Simulation summary

Calculations on schreibersite (Fe₃P) (-0.5% strain applied along the [001] axis) with GGA-PBEsol yield a net spin moment of 1.30 μ_B/atom. Experiment gives unstrained Fe3P (I-4) a saturation moment per atom of 1.35 μB.
Calculations on HfGeSi4N8 [Pm] with GGA-PBEsol yield a formation enthalpy of -1.01 eV/atom.
With GGA-PBE, we obtain for ScGaO₃ [Cm] a crystallographic density Dx of 4.635 g/cm3, a ⟨dNN⟩ of 1.965 Å, a cell parameter a of 12.01 Å, a unit-cell parameter b of 3.133 Å, a c-axis lattice parameter of 6.466 Å and an interaxial angle β in the conventional cell of 106.6 °.
With PBE+D3(BJ), we obtain for MoSeTe [P6₃mc] (biaxial ε∥ = +0.8%, (0001) plane) an elastic strain energy of 1.416 meV atom⁻¹ and a mean biaxial stress (tension positive) of 1.453 GPa.
With HSE06@PBE, we obtain for matlockite-type BaFCl (P = 2 GPa) a computed energy band gap of 6.81 eV.
Calculations on TiGe [P6₃/mmc] with r²SCAN yield a formation enthalpy of -0.49 eV/atom.
With PBEsol+D3(BJ), we obtain for Cd₃BeS₂Se₂ [Cmm2] an electron band mass of 0.14 m₀.
Calculations on LiScFe2O4 [P4/mmm] (at 8 GPa) with SevenNet-l3i5 (machine-learned potential) yield a cell volume per atom of 10.6 Å3/atom.
Calculations on Mg₃CdN₂I₂ [Cmm2] with PET-OMat-S (machine-learned potential) yield a formation enthalpy of -0.53 eV/atom.
With GGA-PBE, we obtain for cubic RbCdCl3 [Pm-3m] a computed energy band gap of 1.76 eV.
Calculations on half-Heusler ScNiSb with GGA-PBE (remark: without LO-TO splitting) yield a highest optical phonon frequency at Γ of 235 1/cm.
With GGA-PBE, we obtain for B₆PN₅ [P31m] an electron band mass of 0.41 m₀.